Simulation summary

AcK$_{2}$NdO$_{4}$ (P2/m, monoclinic)
functional: DFT (r2SCAN)
effective mass of holes in the a direction: 0.80 m_e
hole effective mass along the b axis: 1.4 m_e
effective mass of holes along c*: 5.8 m_e